Simulation summary

At the r2SCAN level, Ti<sub>3</sub>CuAl<sub>3</sub>Ge<sub>2</sub> [P-62m, hexagonal] (remark: metallic, and in good metals electrons carry most of the heat) shows a Pugh ratio (K/G) of 1.82, a longitudinal speed of sound of 6.58 km/s, a shear sound velocity of 3.71 km/s, an average acoustic velocity of 4.12 km/s, a Debye temperature (Θ<sub>D</sub>) of 496 K and a theoretical minimum κ<sub>L</sub> of 1.3 W/(m K). According to r2SCAN, GdMoO4F [P21/c] has a Pugh ratio (K/G) of 2.36, a longitudinal speed of sound of 4.94 km/s, a shear sound velocity of 2.57 km/s, an average acoustic velocity of 2.88 km/s, a Debye temperature (Θ<sub>D</sub>) of 352 K and a theoretical minimum κ<sub>L</sub> of 0.95 W/(m K). At the r2SCAN level, La<sub>2</sub>VPt<sub>3</sub>Ge<sub>4</sub> [P-4m2, tetragonal] (remark: metallic, and in good metals electrons carry most of the heat) shows a Pugh ratio (K/G) of 2.36, a longitudinal speed of sound of 4.41 km/s, a shear sound velocity of 2.30 km/s, an average acoustic velocity of 2.57 km/s, a Debye temperature (Θ<sub>D</sub>) of 284 K and a theoretical minimum κ<sub>L</sub> of 0.69 W/(m K). According to r2SCAN, Bi<sub>24</sub>V<sub>2</sub>O<sub>41</sub> [P222, orthorhombic] has a Pugh ratio (K/G) of 1.99, a longitudinal speed of sound of 3.27 km/s, a shear sound velocity of 1.79 km/s, an average acoustic velocity of 2.00 km/s, a Debye temperature (Θ<sub>D</sub>) of 235 K and a theoretical minimum κ<sub>L</sub> of 0.59 W/(m K). According to r2SCAN, Mg<sub>4</sub>MnAu<sub>5</sub> [P4/mmm, tetragonal] (remark: metallic, and in good metals electrons carry most of the heat) has a Pugh ratio (K/G) of 2.77, a longitudinal speed of sound of 3.63 km/s, a shear sound velocity of 1.79 km/s, an average acoustic velocity of 2.01 km/s, a Debye temperature (Θ<sub>D</sub>) of 232 K and a theoretical minimum κ<sub>L</sub> of 0.60 W/(m K). At the r2SCAN level, ScPt<sub>6</sub>Sn [P4/mmm, tetragonal] (remark: metallic, and in good metals electrons carry most of the heat) shows a Pugh ratio (K/G) of 2.79, a longitudinal speed of sound of 4.33 km/s, a shear sound velocity of 2.13 km/s, an average acoustic velocity of 2.40 km/s, a Debye temperature (Θ<sub>D</sub>) of 283 K and a theoretical minimum κ<sub>L</sub> of 0.75 W/(m K). At the r2SCAN level, Zr<sub>6</sub>AuAl [P4/mmm, tetragonal] (remark: metallic, and in good metals electrons carry most of the heat) shows a Pugh ratio (K/G) of 2.49, a longitudinal speed of sound of 4.68 km/s, a shear sound velocity of 2.40 km/s, an average acoustic velocity of 2.68 km/s, a Debye temperature (Θ<sub>D</sub>) of 290 K and a theoretical minimum κ<sub>L</sub> of 0.69 W/(m K). According to r2SCAN+U, CaV<sub>2</sub>O<sub>4</sub> [Fddd, orthorhombic] has a Pugh ratio (K/G) of 3.67, a longitudinal speed of sound of 6.18 km/s, a shear sound velocity of 2.76 km/s, an average acoustic velocity of 3.12 km/s, a Debye temperature (Θ<sub>D</sub>) of 405 K and a theoretical minimum κ<sub>L</sub> of 1.2 W/(m K). According to r2SCAN, TaNb<sub>2</sub>Pt<sub>3</sub> [Pmma, orthorhombic] (remark: metallic, and in good metals electrons carry most of the heat) has a Pugh ratio (K/G) of 2.02, a longitudinal speed of sound of 5.08 km/s, a shear sound velocity of 2.77 km/s, an average acoustic velocity of 3.09 km/s, a Debye temperature (Θ<sub>D</sub>) of 364 K and a theoretical minimum κ<sub>L</sub> of 0.92 W/(m K). According to r2SCAN+U, Ba<sub>7</sub>MnFe<sub>6</sub>F<sub>34</sub> [C2/m, monoclinic] has a Pugh ratio (K/G) of 2.25, a longitudinal speed of sound of 4.48 km/s, a shear sound velocity of 2.37 km/s, an average acoustic velocity of 2.65 km/s, a Debye temperature (Θ<sub>D</sub>) of 317 K and a theoretical minimum κ<sub>L</sub> of 0.83 W/(m K). According to r2SCAN, Sc3Zr5 [Pmm2] (remark: metallic, and in good metals electrons carry most of the heat) has a Pugh ratio (K/G) of 1.87, a longitudinal speed of sound of 5.11 km/s, a shear sound velocity of 2.85 km/s, an average acoustic velocity of 3.18 km/s, a Debye temperature (Θ<sub>D</sub>) of 329 K and a theoretical minimum κ<sub>L</sub> of 0.73 W/(m K). According to r2SCAN, Mg<sub>8</sub>Zn<sub>2</sub>Al [Immm, orthorhombic] (remark: metallic, and in good metals electrons carry most of the heat) has a Pugh ratio (K/G) of 1.80, a longitudinal speed of sound of 5.57 km/s, a shear sound velocity of 3.15 km/s, an average acoustic velocity of 3.50 km/s, a Debye temperature (Θ<sub>D</sub>) of 382 K and a theoretical minimum κ<sub>L</sub> of 0.89 W/(m K). At the r2SCAN level, rhombohedral aluminum carbide [R-3m, rhombohedral] shows a Pugh ratio (K/G) of 1.38, a longitudinal speed of sound of 10.6 km/s, a shear sound velocity of 6.45 km/s, an average acoustic velocity of 7.13 km/s, a Debye temperature (Θ<sub>D</sub>) of 942 K and a theoretical minimum κ<sub>L</sub> of 2.6 W/(m K). According to r2SCAN, YCu4Si2 [Cmmm] (remark: metallic, and in good metals electrons carry most of the heat) has a Pugh ratio (K/G) of 1.94, a longitudinal speed of sound of 5.81 km/s, a shear sound velocity of 3.21 km/s, an average acoustic velocity of 3.58 km/s, a Debye temperature (Θ<sub>D</sub>) of 437 K and a theoretical minimum κ<sub>L</sub> of 1.1 W/(m K). At the r2SCAN level, CaNi<sub>3</sub>Si<sub>2</sub> [P6/mmm, hexagonal] (remark: metallic, and in good metals electrons carry most of the heat) shows a Pugh ratio (K/G) of 1.83, a longitudinal speed of sound of 6.69 km/s, a shear sound velocity of 3.76 km/s, an average acoustic velocity of 4.19 km/s, a Debye temperature (Θ<sub>D</sub>) of 520 K and a theoretical minimum κ<sub>L</sub> of 1.4 W/(m K). According to r2SCAN, Ta2C [Pnma] (remark: metallic, and in good metals electrons carry most of the heat) has a Pugh ratio (K/G) of 1.72, a longitudinal speed of sound of 5.69 km/s, a shear sound velocity of 3.26 km/s, an average acoustic velocity of 3.62 km/s, a Debye temperature (Θ<sub>D</sub>) of 449 K and a theoretical minimum κ<sub>L</sub> of 1.2 W/(m K). According to r2SCAN+U, NiMnV<sub>2</sub>O<sub>7</sub> [C2, monoclinic] has a Pugh ratio (K/G) of 3.54, a longitudinal speed of sound of 6.31 km/s, a shear sound velocity of 2.86 km/s, an average acoustic velocity of 3.22 km/s, a Debye temperature (Θ<sub>D</sub>) of 417 K and a theoretical minimum κ<sub>L</sub> of 1.3 W/(m K). According to r2SCAN, MnPd<sub>6</sub>Zn<sub>5</sub> [Cmmm, orthorhombic] (remark: metallic, and in good metals electrons carry most of the heat) has a Pugh ratio (K/G) of 2.62, a longitudinal speed of sound of 4.86 km/s, a shear sound velocity of 2.44 km/s, an average acoustic velocity of 2.74 km/s, a Debye temperature (Θ<sub>D</sub>) of 338 K and a theoretical minimum κ<sub>L</sub> of 0.93 W/(m K). At the r2SCAN level, V5Mn4Ga [P4/mmm] (remark: metallic, and in good metals electrons carry most of the heat) shows a Pugh ratio (K/G) of 1.36, a longitudinal speed of sound of 5.35 km/s, a shear sound velocity of 3.26 km/s, an average acoustic velocity of 3.60 km/s, a Debye temperature (Θ<sub>D</sub>) of 449 K and a theoretical minimum κ<sub>L</sub> of 1.2 W/(m K). According to r2SCAN+rVV10, In2Se3 [P-3m1] has a Pugh ratio (K/G) of 1.94, a longitudinal speed of sound of 3.16 km/s, a shear sound velocity of 1.75 km/s, an average acoustic velocity of 1.95 km/s, a Debye temperature (Θ<sub>D</sub>) of 196 K and a theoretical minimum κ<sub>L</sub> of 0.42 W/(m K). At the r2SCAN level, Sr2BiCuO6 [C2/m] shows a Pugh ratio (K/G) of 3.50, a longitudinal speed of sound of 4.73 km/s, a shear sound velocity of 2.15 km/s, an average acoustic velocity of 2.42 km/s, a Debye temperature (Θ<sub>D</sub>) of 298 K and a theoretical minimum κ<sub>L</sub> of 0.86 W/(m K). At the r2SCAN level, YSc3Au4 [R-3m] (remark: metallic, and in good metals electrons carry most of the heat) shows a Pugh ratio (K/G) of 2.87, a longitudinal speed of sound of 3.80 km/s, a shear sound velocity of 1.85 km/s, an average acoustic velocity of 2.08 km/s, a Debye temperature (Θ<sub>D</sub>) of 227 K and a theoretical minimum κ<sub>L</sub> of 0.56 W/(m K). At the r2SCAN level, ScNi2Si2 [P4/nmm] (remark: metallic, and in good metals electrons carry most of the heat) shows a Pugh ratio (K/G) of 2.50, a longitudinal speed of sound of 6.80 km/s, a shear sound velocity of 3.47 km/s, an average acoustic velocity of 3.89 km/s, a Debye temperature (Θ<sub>D</sub>) of 485 K and a theoretical minimum κ<sub>L</sub> of 1.3 W/(m K). At the r2SCAN level, Cu9Al4 [P-43m] (remark: metallic, and in good metals electrons carry most of the heat) shows a Pugh ratio (K/G) of 1.85, a longitudinal speed of sound of 6.01 km/s, a shear sound velocity of 3.37 km/s, an average acoustic velocity of 3.75 km/s, a Debye temperature (Θ<sub>D</sub>) of 483 K and a theoretical minimum κ<sub>L</sub> of 1.3 W/(m K).